- Sr5Pb3 (I4/mmm): DFT-r2SCAN (remark: doubtful: the cell and its end members may not have kept one structure) energy of mixing from Sr and Pb in the Fm-3m structure -446.8 meV/atom